First-principles data

the first transition state in the aqueous cleavage of the Si-O bond of Si(CH3)(OH)2-OSi(OH)3 (a cluster model of a low-k organosilicate) by HF, 3 further explicit waters, etchant at 1 mol/L, associative path; at this point: Si-F forms / B3LYP-D4/C-PCM / interatomic distance r(Si-O) for the bond to the departing group 1.654 angstrom / imaginary-mode frequency νi (magnitude) 171 1/cm / d(Si–F) of the forming bond 2.184 angstrom / forming bond–leaving group bond angle 85 °
gaseous MoCl2(PMe3), name: dichloro(trimethylphosphine)molybdenum / ωB97M-V//ωB97X-D3(BJ) (remark: a ground state's spin is unsure) / proportion of Mo 4d character in the extra electron's orbital in the optimised anion structure 52 % / proportion of Cl 3p character in the extra electron's orbital in the optimised anion structure 17 % / proportion of Mo 5s character in the extra electron's orbital in the optimised anion structure 16 % / excess-electron orbital weight outside the occupied free-atom shells (relaxed anion) 9 % / RMS radius of the excess-electron orbital in the relaxed anion 2.0 angstrom
bare tungsten(110), tetrakis(dimethylamido)hafnium adsorbed on a full inhibitor layer of bis(dimethylamino)dimethylsilane (bound by SiMe2(NMe2)2 → SiC4H12N* + C2H6N*; 1.3 per nm²), 1.48 nm² supercell, gas pressure 10 Pa / transition-state theory on r2SCAN+rVV10 (remark: not checked against measurements; with estimated vibrations) / log10 of the fractional coverage of physisorbed or chemisorbed intact molecules in equilibrium with the gas at 250 °C, not counting reactions -8.6
gaseous WFCl⁺, quartet, cation of: chlorofluorotungsten / ωB97X-D3(BJ) / harmonic wave number ν̃ of vibration 1 of 3 in order of increasing energy 102 1/cm / harmonic wave number ν̃ of vibration 2 of 3 in order of increasing energy 493 1/cm / harmonic wave number ν̃ of vibration 3 of 3 in order of increasing energy 774 1/cm
NH₂/NH-terminated amorphous Si₃N₄ (4.3 NH₂/nm², 4.3 NH/nm²), methoxo(methyl)bis(methylcyclopentadienyl)hafnium adsorbed on a full inhibitor layer of acetylacetone (enol) (bound by Hacac + NH2* → C5H7O2* + NH3; 3.4 per nm²), surface cell area 1.16 nm² / transition-state theory on r2SCAN+rVV10 (remark: not checked against measurements; one patch of a glass that a learned potential made; the slab has a lower form; with estimated vibrations) / Ea(molecular desorption, 250 °C) in the Arrhenius rate law 0.69 eV / log10(A_des / s⁻¹) for molecular desorption at 250 °C 18.8 / lg(k_des/s⁻¹), molecular desorption, T = 150 °C 10.5 / lg(k_des/s⁻¹), molecular desorption, T = 250 °C 12.1
gaseous GaFBr2, name: dibromofluorogallium / r2SCAN-D4//ωB97X-D3(BJ) (remark: not checked against measurements) / IP_ad 10.66 eV / vertical electron affinity 0.75 eV / adiabatic electron affinity 2.06 eV / vertical electron detachment energy of the anion 3.23 eV
Ga(NMe2)3 adsorbed on amorphous InGaZnO4 with 6.9 OH per nm², molecularly adsorbed at 0.86 per nm² / r2SCAN+rVV10 (remark: one small patch, and a learned potential made the glass; the surface is metastable, as it has a lower form; a bond of the surface opens) / length of the shortest adsorbate-to-surface N-Ga bond 2.00 angstrom / length of the shortest adsorbate-to-surface Ga-O bond 1.85 angstrom / min. d(H···N), H-bond with surface O-H as the donor 1.46 angstrom / maximum change in Ga–N bond length upon adsorption 0.185 angstrom / maximum change in C–N bond length upon adsorption 0.039 angstrom
a free-standing (011) film of 3 cation layers cut from antipolar orthorhombic (Pbca) Hf0.5Zr0.5O2, indexed on a 10.0 × 5.2 × 5.1 Å cell, Hf and Zr in alternate planes, bare / r2SCAN+rVV10 (remark: not checked against measurements; the film left that phase as it relaxed, and what it became depends on the search) / layer-averaged bond length for cation layer 1 (layer 1 at the face with the higher vacuum level) 2.068 angstrom / layer-averaged bond length for cation layer 2 (layer 1 at the face with the higher vacuum level) 2.086 angstrom / layer-averaged bond length for cation layer 3 (layer 1 at the face with the higher vacuum level) 2.059 angstrom
bare ruthenium(0001), reaction BuNH2 → C4H10N* + H* (by N-H scission; BuNH2 = butylamine), 1.01 nm² supercell, gas pressure 10 Pa / transition-state theory on rev-vdW-DF2//r2SCAN+rVV10 (remark: this method missed its lab check on sticking probabilities; assumes that the H is carried off; with estimated vibrations) / log10 of the site-normalized net reaction rate in s⁻¹ at 150 °C, with competing channels neglected 0.3 / log10 of the site-normalized net reaction rate in s⁻¹ at 250 °C, with competing channels neglected 2.6 / log10 of the site-normalized net reaction rate in s⁻¹ at 350 °C, with competing channels neglected 2.9 / log10 of the site-normalized net reaction rate in s⁻¹ at 450 °C, with competing channels neglected 2.5
amorphous indium gallium zinc oxide with an atomic ratio of In:Ga:Zn = 1:1:4, In atom (bonded to 5 O; 3.74 Å from the defect) at an O vacancy (charge +2; the missing O was bonded to 1 In, 1 Ga and 1 Zn; nearest metals In at 2.3 Å, Zn at 2.5 Å, Ga at 2.7 Å, In at 3.4 Å and In at 3.5 Å) / r2SCAN (remark: not checked against measurements; a learned potential made the glass; without the cell's charged background, about 0.2 eV higher per unit of positive charge; with the core hole its sign may differ) / initial-state In 1s core-level shift (CLS) from the mean In binding energy in the defect-free film 0.41 eV / In 1s binding energy shift without final-state effects, relative to the same atom in the absence of the defect 0.05 eV
gas-phase reaction Al(CH3CH(CH3)O)(CH3)2 + Si(OCH3)(OSiH3)3 → Al(OSi(OSiH3)3)(CH3CH(CH3)O)(CH3) + C2H6, second reactant: a molecular model of a methoxy group; surface modeled: silica / r2SCAN-D4//ωB97X-D3(BJ) (remark: not checked against measurements; the new group bends back onto the metal, which a surface may not allow) / ΔrH(298 K) -225.1 kJ mol⁻¹
*Al(C₂H₅)I₂ → *Al(C₂H₅)I + *I on the Al/Sc-terminated Al₃Sc(111) facet / harmonic transition-state theory on RPBE//rev-vdW-DF2 / log10 of the rate constant of the forward reaction in s⁻¹ at 200 °C 11.5 / log10 of the rate constant of the forward reaction in s⁻¹ at 300 °C 11.7 / log10 of the rate constant of the forward reaction in s⁻¹ at 400 °C 11.8 / log10 of the reverse rate constant in s⁻¹ at 300 °C, per site at unit coverages 9.7 / log₁₀ of the surface reaction probability per collision from the gas phase at 300 °C 0.0
β-Ga₂O₃, vacancy–vacancy complex (VO–VO), at O sites with 3 Ga neighbors (average 1.91 Å) and 3 Ga neighbors (average 1.87 Å), spin moment 1 μB in the +3 charge state and 0 μB in the +2 charge state, with the +3 charge state in a metastable structure / HISS (remark: one charge is never the lowest (negative U); the pair isn't bound at some charges; such barriers missed their lab check, and real ones can be far lower) / electron capture barrier Eb (classical, CCD, initial charge state q = +3) 0.87 eV / Marcus barrier for conduction-band electron capture by the +3 charge state 0.86 eV
hexagonal La₂O₃, substitutional palladium on the lanthanum site (PdLa) / r2SCAN / nearest-neighbour distance dNN of Pd (neighbour: O), charge +2 1.97 angstrom / Pd off-site displacement, q = +2 0.86 angstrom / nearest-neighbour distance dNN of Pd (neighbour: O), charge +1 2.10 angstrom / Pd off-site displacement, q = +1 0.30 angstrom / nearest-neighbour distance dNN of Pd (neighbour: O), charge -1 2.01 angstrom / Pd off-site displacement, q = -1 1.13 angstrom
polar orthorhombic (Pca21) ZrO2 with Sc on 12.5% of the cation sites and Nb on 12.5% of the cation sites, stress-free, one quasi-random Zr24Sc4Nb4O64 cell / r2SCAN+rVV10 / unit-cell volume per cation site 33.36 Å³ / mean anion polar displacement (fluorite reference) 0.286 angstrom
NaTl-type LiCd (space group Fd-3m), r2SCAN structure / r2SCAN + Boltzmann transport with a constant mean free path (remark: not checked against measurements) / three-axis-averaged transverse orbital Δρ/ρ(0) at Bℓ = 100 T nm (ℓ the mean free path) 0.52 % / three-axis-averaged transverse orbital Δρ/ρ(0) at Bℓ = 1000 T nm (ℓ the mean free path) 19 % / orbital magnetoresistance with field parallel to current (average of three axes, B times mean free path = 100 T nm) 0.34 % / orbital magnetoresistance with field parallel to current (average of three axes, B times mean free path = 1000 T nm) 10 %